Task: estimate the HSE06 result for a (101) slab of tetragonal yttrium germanide (Y<sub>3</sub>Ge<sub>2</sub>) (P4/mbm) (d<sub>slab</sub> = 5.5 Å).
Answer: density of states within about 0.2 eV of the Fermi level 0.606 states/eV per atom

Q: What does HSEsol give for a (10-10)-oriented hexagonal Mo-Co compound MoCo<sub>5</sub> surface (P-62m) (d<sub>slab</sub> = 3.8 Å)?
A: The density of states within about 0.2 eV of the Fermi level is 0.144 states/eV per atom, the spin polarisation near the Fermi level is -12.61 % and the largest spin moment on one atom is 2.357 μB.

Q: What does HISS give for a (0001)-oriented rhombohedral Ru surface (R-3m) (d<sub>slab</sub> = 17.1 Å)?
A: The density of states within about 0.2 eV of the Fermi level is 0.723 states/eV per atom.

Task: estimate the r2SCAN result for a (0001)-oriented hexagonal Mn-Ni compound MnNi<sub>3</sub> surface (P6<sub>3</sub>/mmc) (d<sub>slab</sub> = 6.1 Å) (remark: doubtful).
Answer: density of states within about 0.2 eV of the Fermi level 0.658 states/eV per atom and spin polarisation near the Fermi level -63.23 %

Task: estimate the PBEsol result for a (001) slab of orthorhombic lanthanum iridium germanide (LaIrGe<sub>2</sub>) (Cmcm) (d<sub>slab</sub> = 6.6 Å).
Answer: density of states within about 0.2 eV of the Fermi level 0.515 states/eV per atom

Q: What does HSE06 give for a (110)-oriented tetragonal Fe-Pd-Cu compound FePd<sub>2</sub>Cu surface (P4/mmm) (d<sub>slab</sub> = 5.8 Å) (remark: doubtful: the cells may be in different spin or electronic states, so their differences needn't come from the stated change)?
A: The density of states within about 0.2 eV of the Fermi level is 0.226 states/eV per atom and the spin polarisation near the Fermi level is -22.99 %.

Task: estimate the r2SCAN result for a (0001) slab of hexagonal indium selenide (In<sub>2</sub>Se) (P6<sub>3</sub>/mmc) (d<sub>slab</sub> = 16.9 Å).
Answer: density of states within about 0.2 eV of the Fermi level 0.288 states/eV per atom

Q: What does MS1 give for a (110)-oriented orthorhombic Zr-Pd-In compound ZrPdIn<sub>2</sub> surface (Cmcm) (d<sub>slab</sub> = 8.1 Å)?
A: The density of states within about 0.2 eV of the Fermi level is 0.492 states/eV per atom.